Simulation summary

| Formula | Case | Functional | Remark | Result |
|---|---|---|---|---|
| wurtzite GaN | O interstitial (O_i), defect charge -2, concentration 1e20 cm⁻³, carrier-phonon scattering not included | r2SCAN + T-matrix and Boltzmann transport | this method missed its lab check on dopants that give free carriers; the defect's scattering is probably a little low | mean phonon-defect scattering rate at 1 THz (force-constant perturbation only) 0.26 ns⁻¹; mean phonon-defect scattering rate at 1.5 THz (force-constant perturbation only) 1.4 ns⁻¹; mean phonon-defect scattering rate at 2 THz (force-constant perturbation only) 4.9 ns⁻¹; mean phonon-defect scattering rate at 3 THz (force-constant perturbation only) 43 ns⁻¹; mean phonon-defect scattering rate at 4 THz (force-constant perturbation only) 89 ns⁻¹; mean phonon-defect scattering rate at 6 THz (force-constant perturbation only) 76 ns⁻¹ |
| oxygen interstitial (O_i) in amorphous In-Zn oxide with In:Zn = 1:5 | at a site where it rests at charge 0 as a peroxide ion, with O bonded to In at 2.19 Å, Zn at 2.32 Å, and O bonded to Zn at 1.99 Å, Zn at 2.02 Å, In at 2.34 Å, Fermi level at the conduction band minimum, against ½O2 | HSE06 (relaxed in HSE06) | a learned potential made the glass; not checked against measurements, and a related check on crystals missed; one site in one model; includes a lasting rearrangement of the glass | defect formation energy, q = 0 0.75 eV |
| a-InGaZnO4 with OH coverage of 6.9 nm⁻² | Sn atom (bonded to 4 N, and to O of the surface) of intact adsorbed Sn(NMe2)4, coverage = 0.86/nm2 | PBEsol ΔSCF on r2SCAN+rVV10 geometries | not checked against measurements; one small patch, and a learned potential made the glass; the surface is metastable, as it has a lower form; at best metastable, as a reacted form is lower | core-level Sn 3d5/2 binding-energy shift (relative to Sn bonded to 4 N in gaseous Sn(NMe2)4) 0.21 eV |
| zinc-blende Si0.5Ge0.5 | H–vacancy complex (H_i–Va_Si), an ordered alloy, charge 0, spin 1/2, about Cs symmetry, nucleus: Ge with 3 Si at 2.40 to 2.50 Å and 1 H at 2.75 Å, 3.71 Å from the atom with the most spin, mean of 2 alike | r2SCAN on HSE06 geometries | - | ∫(ρ↑ − ρ↓) dV over the atom's Voronoi cell 0.030 electrons |
| reaction RuCp2* → Ru(cyclo[CCHCHCHCH])(Cp)* + H* on Ru(0001) | - | RPBE//rev-vdW-DF2 | - | TS energy vs. gas-phase reactant 0.73 eV |
| a Si dangling bond (backed by two Si and one O) near the interface of SiO2 on Si(001) | 1.2 Å into the Si from interface 1, total charge 0, reaction: Si• + H2O → Si-OH + H | HISS | one path at one site in one model; the released atom ends up bonded, not free; an end point may not be fully relaxed; more than one step, with one saddle converged; the path dips below its start; not checked against measurements | E_a (forward) 0.71 eV |
| Y-substituted wurtzite Al0.67Sc0.33N (8.33% cation-site substitution) | ε = +1% (biaxial), (0001) film, Al28Sc16Y4N48 SQS supercell, collective wurtzite-to-wurtzite inversion via the layered-hexagonal geometry | r2SCAN meta-GGA | not checked against measurements | switching barrier E_b 177.6 meV per formula unit; energy of the switched state referenced to the as-built state, dopants staying on the same sites 3.5 meV per formula unit |
| the reaction AlH2(Cp)* → AlH(Cp)* + H* on Al-terminated RuAl(100) | - | harmonic transition-state theory on r2SCAN+rVV10//rev-vdW-DF2 | the same calculation in rev-vdW-DF2 missed its lab check on barriers; the saddle has no imaginary mode on a rigid slab | log10 k_fwd (s⁻¹) at 200 °C 1.6; log10 k_fwd (s⁻¹) at 300 °C 3.6; log10 k_fwd (s⁻¹) at 400 °C 5.1; lg(k_rev/s⁻¹) at 300 °C, site-normalised, unit coverages 11.1; log10 of the reaction probability per gas-surface collision at 300 °C 0.0 |